First-principles data

Pb2Zn2SeTe3 (P-4m2), on the lattice of Cd2Zn2SeTe3 | HSE | computed band gap: 0.38 eV
In3Zn2MgBa6 (Immm, No. 71) | r²SCAN+SOC | computed band gap: 0.00 eV